Simulation summary

Q: What does OFR2 give for Sr4CdInAg8Ga6 [I-42m] (remark: doubtful: it includes the strain energy of another functional's geometry)?
A: The ΔE$_{mix}$ vs. P$\bar{4}$m2 Sr$_{2}$InAg$_{4}$Ga$_{3}$ and P$\bar{4}$m2 Sr$_{2}$CdAg$_{4}$Ga$_{3}$ is 1.643 meV/atom.